Relaxed structures from a DFT study of an O vacancy near the interface of SiO2 on GaN(1-100)

They can include metastable forms and reference structures, such as a clean host or a free molecule. Learned potentials proposed many of the starting structures, and made any amorphous part.

A reaction's end (Ga80H6N80O69Si35), relaxed in HSE06:
270
Lattice="12.7344 0 0 0 10.3688 0 -0.7418 0.9081 25.2844" pbc="T T T"
N 10.897 4.699 0.42
Ga 10.908 2.725 0.594
N 4.579 4.834 0.645
Ga 1.396 8.05 0.599
N 1.462 10.042 0.605
Ga 1.407 2.798 0.696
N 7.717 4.614 0.704
N 1.4 4.75 0.676
Ga 10.937 7.933 0.65
Ga 7.739 8.017 0.701
N 10.852 9.889 0.653
Ga 4.595 2.877 0.811
Ga 4.552 8.051 0.798
N 4.621 10.008 0.83
Ga 7.732 2.698 0.943
N 7.697 9.985 0.909
Ga 12.52 0.241 1.501
Ga 9.343 5.364 1.546
Ga 12.486 5.427 1.472
N 12.512 2.191 1.577
Ga 2.971 5.483 1.6
N 9.347 7.313 1.625
N 12.555 7.38 1.586
Ga 9.347 0.213 1.725
Ga 2.987 0.282 1.694
N 2.984 2.233 1.689
N 9.405 2.157 1.723
Ga 6.173 5.426 1.659
N 2.921 7.425 1.67
N 6.158 7.369 1.688
Ga 6.147 0.267 1.839
N 6.116 2.206 1.836
N 12.51 4.791 3.35
Ga 12.513 2.828 3.416
N 2.975 4.814 3.438
N 9.352 4.779 3.418
Ga 12.537 8.011 3.423
N 12.531 9.976 3.378
Ga 9.374 2.825 3.518
Ga 2.971 2.858 3.506
N 6.156 4.805 3.497
Ga 2.945 8.029 3.501
Ga 6.16 8.003 3.524
Ga 9.354 7.975 3.465
N 9.354 9.933 3.527
N 2.969 9.986 3.502
Ga 6.152 2.855 3.608
N 6.15 9.952 3.612
Ga 1.356 5.434 4.341
Ga 10.95 5.425 4.344
Ga 10.966 0.228 4.381
Ga 1.356 0.254 4.373
N 1.359 2.211 4.379
N 7.779 2.192 4.445
N 10.964 2.186 4.407
Ga 4.55 5.447 4.404
Ga 7.772 5.427 4.39
N 1.36 7.386 4.412
N 4.542 7.393 4.425
N 7.766 7.372 4.419
N 10.961 7.375 4.386
Ga 7.772 0.232 4.454
Ga 4.542 0.251 4.46
N 4.541 2.207 4.458
Ga 1.368 2.842 6.216
Ga 10.944 2.837 6.231
N 1.37 4.799 6.193
N 4.562 4.803 6.24
N 7.763 4.794 6.23
N 10.944 4.794 6.195
Ga 1.376 8.024 6.25
Ga 10.961 8.016 6.23
N 1.373 9.981 6.215
N 10.956 9.971 6.224
Ga 4.557 2.849 6.272
Ga 7.771 2.839 6.266
Ga 4.549 8.024 6.268
Ga 7.76 8.017 6.257
N 4.549 9.975 6.276
N 7.761 9.969 6.277
N 2.955 2.203 7.143
N 12.522 2.2 7.147
Ga -0.21 5.435 7.145
Ga 2.956 5.439 7.143
Ga 9.361 5.431 7.141
N 6.169 2.204 7.159
N 9.36 2.201 7.176
Ga 6.166 5.436 7.153
N -0.195 7.388 7.2
N 2.956 7.392 7.203
N 6.152 7.387 7.168
N 9.37 7.383 7.151
Ga -0.2 10.613 7.158
Ga 2.952 10.616 7.166
Ga 6.153 10.614 7.165
Ga 9.367 10.614 7.155
Ga -0.22 2.849 8.968
Ga 2.968 2.843 8.964
Ga 9.346 2.847 9.012
Ga 6.173 2.854 8.984
N -0.21 4.807 8.987
N 2.962 4.801 8.976
N 6.169 4.808 8.994
N 9.356 4.796 8.978
Ga 6.146 8.025 9.008
Ga 9.375 8.031 8.981
N -0.197 9.974 8.991
N 2.963 9.977 8.994
N 6.149 9.975 8.988
N 9.357 9.986 8.988
Ga -0.173 8.026 9.054
Ga 2.962 8.032 9.059
N 1.371 2.179 9.838
N 4.578 2.189 9.853
N 7.745 2.226 9.948
N 10.938 2.214 9.927
Ga 7.777 5.422 9.92
Ga 10.929 5.429 9.928
Ga 1.385 5.468 9.919
Ga 4.554 5.452 9.897
N 7.771 7.377 9.859
N 10.956 7.384 9.943
Ga 1.388 10.583 9.943
Ga 4.555 10.597 9.919
Ga 7.741 10.639 9.874
Ga 10.953 10.623 9.902
N 4.554 7.403 9.986
N 1.406 7.413 10.08
Ga 1.371 2.885 11.599
Ga 4.578 2.864 11.64
Ga 7.781 8.06 11.642
N 1.357 4.842 11.722
N 4.574 4.815 11.698
N 4.53 9.97 11.746
N 7.724 10.006 11.677
N 10.956 9.977 11.719
Ga 7.719 2.858 11.808
Ga 10.943 2.869 11.757
N 7.805 4.798 11.772
N 10.892 4.816 11.771
Ga 10.962 8.029 11.763
N 1.403 9.943 11.775
Ga 4.567 8.021 11.857
Ga 1.434 8.01 12.019
N 2.961 2.261 12.475
N -0.157 2.172 12.595
N 9.345 2.169 12.632
Ga 6.172 5.416 12.616
N 6.26 7.366 12.608
N 9.33 7.441 12.646
Ga 9.333 10.604 12.587
N 6.094 2.175 12.743
Ga -0.233 5.407 12.688
Ga -0.194 10.565 12.691
Ga 6.135 10.57 12.678
Ga 2.966 10.665 12.741
Ga 2.978 5.263 12.842
Ga 9.345 5.455 12.807
N -0.238 7.35 12.893
N 3.106 7.321 13.123
H 9.377 2.453 13.611
Si 2.897 3.159 13.998
Si 0.033 2.845 14.2
O -0.287 4.406 14.202
O 6.139 4.487 14.174
Si 9.234 8.199 14.25
O 6.106 9.559 14.199
O 9.186 9.792 14.183
H 2.905 10.364 14.233
Si 5.777 2.946 14.323
Si 6.39 7.99 14.255
O -0.222 9.63 14.263
Si 12.16 8.093 14.503
O 9.456 5.026 14.583
O 1.556 2.601 14.716
O 4.229 2.725 14.783
Si 3.647 7.464 14.869
O 7.846 7.628 14.886
O 10.62 7.763 14.934
O 11.748 1.926 15.038
O 5.233 7.105 14.952
O 6.549 2.178 15.484
O 0.19 7.416 15.749
O 3.637 8.887 15.679
O 2.912 6.352 15.798
Si 9.387 4.675 16.149
H 1.034 4.817 16.148
O 7.944 4.069 16.51
Si 11.361 2.219 16.572
O 10.45 3.524 16.555
H 1.193 4.314 16.666
Si 7.204 2.704 16.859
O 10.637 0.945 17.232
O 8.094 1.432 17.225
O 9.615 5.832 17.253
Si 3.898 9.125 17.281
O -0.013 2.494 17.369
Si 2.815 6.374 17.443
Si 0.108 7.595 17.372
O 0.365 9.172 17.626
O 2.786 10.236 17.676
O 1.293 6.636 17.911
O 3.698 7.644 17.919
O 5.285 9.614 17.98
O 6.249 3.049 18.102
O 3.415 5.055 18.146
Si 9.32 1.061 18.159
O 11.499 7.24 18.166
Si 1.453 9.922 18.538
Si 10.122 6.525 18.613
Si 0.454 2.397 18.903
O 9.046 10.043 18.86
O 1.676 3.383 19.066
O 8.954 7.522 19.106
O 0.873 0.878 19.221
O 9.517 2.267 19.222
Si 3.086 4.03 19.364
O 4.176 2.866 19.532
Si 5.757 2.58 19.559
Si 5.635 9.856 19.572
O 1.883 8.875 19.664
O 6.064 1.025 19.784
Si 8.553 8.888 19.847
O 12.023 2.884 19.885
O 10.431 5.61 19.938
O 6.934 8.977 20.029
Si 10.595 2.385 20.425
O 4.31 9.615 20.493
O 6.483 3.358 20.785
O 2.99 4.773 20.786
Si 2.948 8.794 20.859
O 10.796 0.897 20.973
O 3.43 7.295 21.05
O 8.154 5.358 21.155
O 5.44 5.699 21.223
O 9.409 9.046 21.232
Si 9.751 5.085 21.319
O 10.043 3.494 21.452
Si 6.71 4.753 21.562
Si 3.861 5.864 21.563
O 12.054 9.012 21.771
Si 10.681 9.892 21.806
O 2.052 9.231 22.116
O 10.334 5.745 22.713
Si 0.578 9.331 22.78
O 3.48 5.735 23.141
O 0.298 10.91 23.121
O 6.743 4.676 23.183
O 10.513 10.399 23.325
O 8.209 11.043 23.835
O 2.623 0.9 23.857
O 5.424 11.071 23.896
O 8.276 6.623 23.965
Si 9.881 6.458 24.108
O 5.627 6.8 24.12
O 0.567 8.464 24.138
Si 9.743 1.028 24.294
Si 1.092 1.304 24.27
Si 6.911 5.859 24.261
O 10.094 2.589 24.369
O 0.793 2.866 24.376
Si 4.04 6.6 24.377
O 10.461 7.908 24.378
Si 4.028 1.303 24.509
O 3.479 8.079 24.522
H 7.023 8.729 24.471
Si 6.857 1.166 24.552
O 4.077 2.894 24.554
O 6.944 2.737 24.669
H 0.692 5.988 24.993

A reaction's end (Ga80H6N80O69Si35), relaxed in HSE06:
270
Lattice="12.7344 0 0 0 10.3688 0 -0.7418 0.9081 25.2844" pbc="T T T"
N 10.892 4.712 0.417
Ga 10.9 2.739 0.6
N 4.57 4.841 0.627
Ga 1.389 8.053 0.603
N 10.848 9.899 0.649
N 1.458 10.044 0.603
Ga 1.4 2.802 0.691
N 7.711 4.615 0.694
N 1.392 4.755 0.673
Ga 10.928 7.944 0.655
Ga 7.733 8.023 0.698
Ga 4.589 2.884 0.806
Ga 4.547 8.058 0.798
N 4.617 10.015 0.829
Ga 7.727 2.703 0.946
N 7.693 9.992 0.908
Ga 12.515 0.247 1.499
Ga 9.334 5.37 1.543
Ga 12.479 5.433 1.472
N 12.507 2.197 1.577
Ga 6.167 5.43 1.648
Ga 2.965 5.487 1.593
N 9.339 7.319 1.627
N 12.547 7.386 1.586
Ga 9.342 0.22 1.725
Ga 2.982 0.288 1.692
N 2.978 2.239 1.687
N 9.4 2.165 1.729
N 2.916 7.428 1.669
N 6.154 7.374 1.684
Ga 6.142 0.273 1.837
N 6.108 2.212 1.835
N 12.5 4.796 3.35
Ga 12.506 2.832 3.417
N 2.967 4.819 3.433
N 9.344 4.783 3.417
Ga 12.528 8.016 3.423
N 12.523 9.981 3.375
Ga 9.366 2.83 3.524
Ga 2.962 2.863 3.505
N 6.149 4.81 3.49
Ga 2.937 8.033 3.498
Ga 6.153 8.006 3.522
Ga 9.346 7.979 3.466
N 9.347 9.938 3.526
N 2.961 9.99 3.499
Ga 6.143 2.86 3.608
N 6.143 9.956 3.61
Ga 1.347 5.438 4.338
Ga 10.941 5.428 4.347
Ga 10.959 0.232 4.381
Ga 1.348 0.259 4.371
N 1.352 2.216 4.381
N 7.768 2.196 4.448
N 10.958 2.19 4.412
Ga 7.764 5.43 4.388
Ga 4.543 5.451 4.398
N 1.352 7.39 4.41
N 4.535 7.397 4.422
N 7.758 7.375 4.418
N 10.954 7.378 4.387
Ga 7.764 0.236 4.452
Ga 4.534 0.256 4.457
N 4.531 2.212 4.46
Ga 1.358 2.846 6.22
Ga 10.939 2.838 6.239
N 1.358 4.802 6.19
N 4.554 4.807 6.236
N 7.758 4.795 6.23
N 10.934 4.795 6.201
Ga 1.365 8.028 6.247
Ga 10.952 8.017 6.231
N 1.363 9.985 6.212
N 10.948 9.972 6.223
Ga 7.756 2.84 6.272
Ga 4.544 2.853 6.276
Ga 4.54 8.028 6.263
Ga 7.752 8.019 6.255
N 4.538 9.979 6.273
N 7.751 9.971 6.274
Ga 2.945 5.444 7.133
Ga 6.16 5.437 7.147
Ga 12.514 5.436 7.149
N 2.943 2.209 7.153
N 6.151 2.208 7.17
N 9.35 2.201 7.172
N 12.519 2.203 7.162
Ga 9.352 5.43 7.152
N -0.203 7.389 7.201
N 2.946 7.397 7.197
N 6.142 7.389 7.163
N 9.36 7.382 7.151
Ga -0.21 10.615 7.158
Ga 2.941 10.622 7.162
Ga 6.142 10.618 7.161
Ga 9.357 10.613 7.151
Ga -0.22 2.844 8.991
Ga 9.334 2.843 9.006
Ga 2.952 2.851 8.978
Ga 6.145 2.851 9.003
N -0.221 4.803 8.995
N 2.948 4.81 8.964
N 6.166 4.805 8.986
N 9.35 4.794 8.998
Ga 6.136 8.029 9
Ga 9.366 8.023 8.981
N -0.206 9.977 8.991
N 2.948 9.985 8.989
N 6.134 9.98 8.982
N 9.346 9.979 8.981
Ga -0.183 8.027 9.054
Ga 2.949 8.04 9.052
N 1.372 2.195 9.89
N 4.544 2.204 9.894
N 7.734 2.221 9.937
N 10.921 2.208 9.92
Ga 7.762 5.415 9.933
Ga 1.372 5.468 9.91
Ga 4.552 5.457 9.861
N 7.759 7.367 9.852
N 10.948 7.373 9.943
Ga 1.376 10.597 9.942
Ga 4.54 10.612 9.909
Ga 7.731 10.633 9.865
Ga 10.938 10.616 9.899
Ga 10.928 5.42 9.951
N 4.544 7.409 9.971
N 1.396 7.415 10.077
Ga 7.768 8.041 11.635
Ga 1.378 2.882 11.681
Ga 4.516 2.865 11.707
Ga 10.916 2.853 11.75
N 1.367 4.847 11.718
N 4.562 4.819 11.652
N 4.514 9.988 11.729
N 7.715 9.983 11.661
N 10.936 9.951 11.709
Ga 7.707 2.841 11.793
N 7.781 4.786 11.803
N 10.907 4.803 11.813
Ga 4.563 8.047 11.834
Ga 10.952 8.006 11.763
N 1.391 9.955 11.767
Ga 1.417 8.027 12.012
N -0.214 2.141 12.57
N 9.323 2.15 12.619
Ga 6.131 5.385 12.64
N 6.242 7.345 12.594
N 9.315 7.426 12.641
Ga 6.128 10.554 12.649
Ga 9.318 10.587 12.578
N 6.101 2.146 12.693
N 2.928 2.331 12.657
Ga 2.996 5.383 12.657
Ga -0.215 10.545 12.671
Ga 2.951 10.673 12.747
Ga -0.205 5.366 12.75
Ga 9.339 5.449 12.814
N -0.246 7.327 12.898
N 3.098 7.375 13.08
H 9.36 2.42 13.602
H 3.035 4.595 13.995
Si -0.001 2.697 14.205
O -0.006 4.299 14.227
O 5.87 4.401 14.155
Si 6.37 7.977 14.237
Si 9.211 8.189 14.243
O 6.092 9.546 14.175
O 9.154 9.78 14.174
H 2.913 10.241 14.201
Si 5.765 2.813 14.295
O -0.257 9.624 14.253
Si 2.839 2.78 14.457
Si 12.137 8.085 14.495
O 9.488 5.039 14.595
O 1.393 2.024 14.686
O 4.333 2.224 14.781
Si 3.631 7.462 14.842
O 5.212 7.083 14.924
O 7.824 7.607 14.874
O 10.596 7.76 14.928
O 11.523 2.002 15.015
O 6.742 2.205 15.389
H 2.688 3.727 15.58
O 0.159 7.382 15.727
O 3.653 8.877 15.664
O 2.876 6.363 15.769
Si 9.361 4.757 16.174
O 7.898 4.188 16.521
Si 11.336 2.337 16.583
O 10.395 3.614 16.661
Si 7.26 2.755 16.811
O 8.217 1.533 17.175
O 0.04 2.691 17.212
O 9.589 5.941 17.245
Si 0.107 7.567 17.348
Si 3.893 9.123 17.265
O 10.745 1.075 17.391
Si 2.791 6.363 17.411
O 0.423 9.137 17.559
O 2.809 10.268 17.637
O 1.251 6.543 17.863
O 3.623 7.657 17.91
O 6.243 3.004 18.026
O 5.283 9.579 17.983
O 3.424 5.059 18.11
Si 9.345 1.113 18.202
O 11.505 7.28 18.182
Si 1.452 9.967 18.466
Si 10.125 6.569 18.626
Si 0.438 2.485 18.764
O 9.025 10.051 18.79
O 0.817 0.947 19.031
O 1.654 3.437 19.081
O 8.963 7.55 19.157
O 9.412 2.25 19.35
Si 3.096 4.03 19.326
O 4.156 2.832 19.431
Si 5.742 2.58 19.495
Si 5.631 9.859 19.57
O 11.956 2.934 19.703
O 1.855 8.988 19.662
O 6.054 1.032 19.761
Si 8.557 8.939 19.842
O 10.439 5.626 19.928
O 6.941 9.006 20.039
Si 10.619 2.411 20.418
O 4.312 9.611 20.498
O 6.428 3.409 20.714
O 3.078 4.741 20.766
Si 2.931 8.805 20.833
O 3.375 7.281 20.944
O 10.925 0.936 20.962
O 8.177 5.324 21.152
O 5.474 5.783 21.209
O 9.42 9.15 21.211
Si 9.78 5.097 21.319
O 10.141 3.524 21.476
Si 6.705 4.775 21.531
Si 3.882 5.896 21.519
O 12.057 9.006 21.78
Si 10.719 9.94 21.795
O 2.06 9.188 22.127
O 10.349 5.782 22.707
Si 0.585 9.311 22.786
O 3.485 5.787 23.097
O 0.313 10.893 23.119
O 6.716 4.676 23.155
O 10.524 10.446 23.31
O 8.208 11.051 23.835
O 2.625 0.902 23.854
O 8.27 6.608 23.948
O 5.424 11.08 23.895
Si 9.875 6.474 24.104
O 5.628 6.807 24.12
O 0.562 8.45 24.147
Si 6.902 5.85 24.245
Si 9.739 1.046 24.293
Si 1.093 1.301 24.267
O 10.079 2.609 24.374
O 0.786 2.862 24.373
Si 4.038 6.617 24.36
O 10.435 7.932 24.376
Si 4.027 1.309 24.507
O 3.482 8.096 24.517
H 7.029 8.732 24.468
Si 6.856 1.176 24.552
O 4.073 2.901 24.551
O 6.944 2.747 24.669
H 0.681 5.996 24.991

A reaction's end (Ga80H4N80O69Si35), relaxed in HSE06:
268
Lattice="12.7344 0 0 0 10.3688 0 -0.7418 0.9081 25.2844" pbc="T T T"
N 10.895 4.7 0.422
Ga 10.905 2.726 0.598
N 4.576 4.833 0.641
Ga 1.392 8.047 0.605
N 1.46 10.038 0.607
Ga 1.404 2.796 0.696
N 7.715 4.613 0.707
N 1.397 4.748 0.677
Ga 10.934 7.933 0.656
Ga 7.736 8.016 0.704
N 10.85 9.888 0.654
Ga 4.593 2.876 0.811
Ga 4.549 8.05 0.802
N 4.619 10.008 0.833
Ga 7.73 2.697 0.946
N 7.695 9.983 0.913
Ga 12.518 0.239 1.504
Ga 9.34 5.363 1.549
Ga 12.484 5.425 1.475
N 12.51 2.189 1.579
Ga 2.968 5.481 1.6
N 9.344 7.312 1.629
N 12.551 7.378 1.591
Ga 9.345 0.212 1.727
Ga 2.984 0.281 1.697
N 2.981 2.232 1.691
N 9.402 2.157 1.727
Ga 6.17 5.425 1.659
N 2.918 7.423 1.673
N 6.156 7.368 1.69
Ga 6.144 0.266 1.841
N 6.112 2.205 1.838
Ga 12.51 2.826 3.418
N 2.971 4.813 3.438
N 9.348 4.778 3.421
N 12.506 4.789 3.352
Ga 12.533 8.01 3.427
N 12.527 9.975 3.38
Ga 9.371 2.824 3.521
Ga 2.967 2.856 3.508
N 6.152 4.803 3.498
Ga 2.941 8.027 3.503
Ga 6.156 8.001 3.527
Ga 9.351 7.973 3.468
N 9.351 9.932 3.53
N 2.965 9.984 3.504
Ga 6.149 2.854 3.611
N 6.147 9.951 3.615
Ga 1.353 5.432 4.343
Ga 10.947 5.423 4.346
Ga 10.963 0.226 4.385
Ga 1.353 0.252 4.376
N 1.356 2.209 4.381
N 7.775 2.191 4.448
N 10.96 2.184 4.411
Ga 4.546 5.445 4.405
Ga 7.768 5.426 4.392
N 1.356 7.384 4.415
N 4.538 7.391 4.427
N 7.762 7.37 4.421
N 10.958 7.374 4.389
Ga 4.539 0.25 4.463
Ga 7.769 0.231 4.457
N 4.537 2.205 4.461
Ga 1.363 2.84 6.219
Ga 10.94 2.836 6.235
N 1.366 4.797 6.194
N 4.557 4.801 6.242
N 7.759 4.792 6.231
N 10.94 4.793 6.198
Ga 10.957 8.015 6.233
N 1.369 9.979 6.217
N 10.952 9.969 6.227
Ga 4.553 2.847 6.275
Ga 7.767 2.837 6.27
Ga 1.372 8.023 6.252
Ga 4.545 8.022 6.27
Ga 7.756 8.016 6.259
N 4.545 9.973 6.279
N 7.758 9.968 6.28
N 2.951 2.201 7.147
Ga 2.951 5.436 7.145
Ga 9.357 5.429 7.144
Ga 12.521 5.434 7.147
N 6.164 2.202 7.163
N 9.357 2.2 7.181
N 12.518 2.198 7.152
Ga 6.161 5.434 7.154
N -0.199 7.386 7.202
N 2.952 7.39 7.205
N 6.147 7.385 7.17
N 9.365 7.382 7.153
Ga -0.204 10.611 7.162
Ga 2.948 10.614 7.169
Ga 6.149 10.613 7.168
Ga 9.363 10.612 7.159
Ga -0.224 2.847 8.973
Ga 2.963 2.84 8.969
Ga 9.343 2.845 9.018
Ga 6.167 2.852 8.988
N -0.215 4.805 8.99
N 2.956 4.798 8.979
N 6.164 4.805 8.993
N 9.353 4.795 8.981
Ga 6.14 8.023 9.01
Ga 9.369 8.029 8.982
N -0.201 9.973 8.996
N 2.957 9.975 8.998
N 6.143 9.973 8.991
N 9.353 9.985 8.993
Ga -0.178 8.024 9.056
Ga 2.957 8.03 9.061
N 1.366 2.177 9.846
N 4.572 2.186 9.858
N 10.935 2.214 9.935
Ga 4.55 5.448 9.897
Ga 7.771 5.42 9.918
Ga 10.926 5.427 9.931
Ga 1.38 5.464 9.923
N 7.766 7.375 9.859
N 10.95 7.383 9.943
Ga 1.383 10.581 9.949
Ga 4.549 10.593 9.922
Ga 7.735 10.637 9.877
Ga 10.949 10.623 9.908
N 7.74 2.224 9.951
N 4.548 7.399 9.987
N 1.401 7.41 10.081
Ga 1.366 2.881 11.609
Ga 4.572 2.859 11.646
Ga 7.773 8.059 11.642
N 1.35 4.838 11.727
N 4.571 4.809 11.696
N 7.717 10.004 11.68
N 10.953 9.98 11.726
Ga 7.714 2.855 11.811
Ga 10.942 2.867 11.768
N 7.799 4.795 11.769
N 10.889 4.814 11.776
Ga 10.955 8.032 11.76
N 1.398 9.942 11.782
N 4.523 9.965 11.75
Ga 4.559 8.017 11.858
Ga 1.426 8.008 12.018
N 2.954 2.258 12.489
N -0.156 2.177 12.617
N 9.34 2.168 12.637
Ga 6.167 5.411 12.615
N 6.253 7.361 12.607
N 9.322 7.445 12.643
Ga 9.326 10.604 12.59
N 6.09 2.168 12.746
Ga -0.238 5.406 12.699
Ga -0.197 10.566 12.705
Ga 6.128 10.564 12.682
Ga 2.974 5.258 12.836
Ga 9.338 5.46 12.798
Ga 2.962 10.66 12.751
N -0.249 7.349 12.881
N 3.098 7.308 13.121
H 9.369 2.449 13.617
Si 2.9 3.168 14.006
Si 0.036 2.861 14.222
O -0.287 4.422 14.226
O 6.142 4.478 14.171
Si 9.225 8.2 14.249
O 6.089 9.551 14.202
O 9.174 9.793 14.186
H 2.904 10.358 14.243
Si 5.776 2.938 14.327
Si 6.379 7.983 14.255
O -0.221 9.621 14.271
Si 12.153 8.082 14.492
O 9.444 5.054 14.575
O 1.56 2.642 14.75
O 4.229 2.727 14.791
O 5.227 7.088 14.949
Si 3.637 7.427 14.865
O 7.838 7.627 14.886
O 10.612 7.769 14.932
O 11.753 1.939 15.061
O 6.543 2.161 15.488
O 0.183 7.356 15.708
O 3.612 8.842 15.684
O 2.915 6.29 15.781
Si 9.349 4.697 16.136
O 10.39 3.53 16.541
O 7.898 4.1 16.476
Si 11.379 2.288 16.587
Si 7.23 2.701 16.841
O 8.196 1.468 17.153
O 10.74 1.014 17.338
O 0.011 2.699 17.323
O 9.578 5.838 17.255
Si 0.109 7.511 17.331
Si 3.873 9.085 17.285
Si 2.801 6.309 17.423
O 0.408 9.079 17.577
O 2.786 10.222 17.67
O 1.255 6.488 17.848
O 3.626 7.608 17.923
O 5.267 9.553 17.988
O 6.31 3.007 18.117
O 3.414 4.996 18.125
O 11.502 7.2 18.144
Si 9.353 1.084 18.17
Si 1.429 9.905 18.494
Si 10.117 6.515 18.61
O 9.033 10.05 18.825
Si 0.438 2.429 18.852
O 0.771 0.871 19.069
O 1.7 3.324 19.142
O 8.972 7.532 19.109
O 9.465 2.265 19.272
Si 3.11 3.99 19.367
O 4.205 2.83 19.51
Si 5.784 2.551 19.564
Si 5.631 9.825 19.573
O 1.852 8.915 19.675
O 6.074 0.991 19.781
O 11.997 2.894 19.834
Si 8.559 8.9 19.833
O 10.426 5.602 19.935
O 6.94 8.958 20.022
Si 10.595 2.39 20.429
O 4.306 9.594 20.497
O 6.478 3.346 20.799
O 3.039 4.744 20.783
Si 2.932 8.785 20.852
O 10.831 0.903 20.97
O 3.401 7.274 21.003
O 8.16 5.34 21.161
O 5.459 5.715 21.22
O 9.412 9.075 21.217
Si 9.758 5.081 21.325
O 10.071 3.497 21.472
Si 3.874 5.867 21.548
Si 6.712 4.747 21.566
O 12.053 9.004 21.777
Si 10.691 9.901 21.802
O 2.053 9.2 22.129
O 10.339 5.755 22.714
Si 0.577 9.316 22.788
O 3.487 5.752 23.127
O 0.303 10.897 23.123
O 6.734 4.675 23.187
O 10.512 10.408 23.32
O 8.207 11.041 23.838
O 2.623 0.895 23.858
O 5.422 11.069 23.899
O 8.275 6.619 23.964
Si 9.879 6.461 24.111
O 5.628 6.805 24.126
O 0.56 8.452 24.147
Si 9.74 1.029 24.296
Si 1.092 1.298 24.271
Si 6.908 5.858 24.263
O 10.089 2.591 24.373
O 0.789 2.859 24.377
Si 4.04 6.604 24.375
O 10.454 7.913 24.381
Si 4.027 1.301 24.512
O 3.477 8.081 24.524
H 7.026 8.728 24.474
Si 6.855 1.165 24.556
O 4.074 2.892 24.555
O 6.942 2.735 24.672
H 0.687 5.988 24.995
